Computed values

| crystal | symmetry | system | functional | computed band gap [eV] |
|---|---|---|---|---|
| Ga2PSb | #160 | under biaxial strain of -3% in the (0001) plane, other dimensions fixed | revTPSS | 0.00 |